DFT results

GGA-PBEsol gives CsPt4 intermetallic (No. 194) a heat of formation of 0.10 eV per atom.

the study of adsorption in BEEF-vdW (on RPBE's structures) predicts that a (001)-oriented surface of gallium vanadium oxide (GaV2O4) (No. 141) has a BEEF-vdW error estimate for E_ads(H) of 0.24 eV.

r2SCAN meta-GGA gives Zn2Mn2GaRhO8 (P43212) a computed minimum direct band gap of 0.72 eV.

r2SCAN meta-GGA predicts that Li3Ca9Nd3Mg34Zn9 (No. 160) (remark: 4f moments left out; the magnetic order is undecided) has a net magnetization of 0.01 μB per atom.

r2SCAN+rVV10 gives Ag8In7CmTe12Se4 (No. 1) (remark: the magnetic order is undecided) a max. atomic moment of 6.74 μ_B, a magnetization of 0.08 T and a min(E_non-FM) − EFM of 0.0 meV per magnetic atom.

r2SCAN meta-GGA predicts that a (130)-oriented surface of ScCu intermetallic (No. 63) has a specific surface energy of 1.42 J/m2.

r2SCAN meta-GGA predicts that calcium scandium oxide (Ca2Sc5O9) (No. 12) has a heat of formation of -3.63 eV per atom.

r2SCAN meta-GGA predicts that cesium lanthanum gold telluride (Cs2La6Au3Te12) (No. 63) has a net magnetization of 0.00 μB per atom.

r2SCAN+rVV10 gives a (0001)-oriented surface of cadmium aluminum chromium telluride (Cd2Al4Cr3Te12) (No. 164) a specific surface energy of 0.34 J/m2.

r2SCAN meta-GGA predicts that Sm5Pt2Bi intermetallic (No. 140) has a heat of formation of -1.00 eV per atom.

r2SCAN meta-GGA gives Hf13Ta2WC9N7 (No. 123) a heat of formation of -1.36 eV per atom.

r2SCAN meta-GGA predicts that a (100)-oriented surface of barium scandium sulfide (BaSc3S4) (No. 139) has a work function of 1.76 eV.